Gd3RuO7 (Cmc21); r2SCAN (remark: the magnetic order is undecided); net magnetization 0.64 μB/atom
N4 Sc2 Zn3 (P4/mmm); r2SCAN; net magnetization 0.00 μB/atom
alabandite (manganese monosulfide); r2SCAN; net magnetization 0.00 μB/atom
Ni5 Pt7 (P4/mmm); r2SCAN; net magnetization 0.60 μB/atom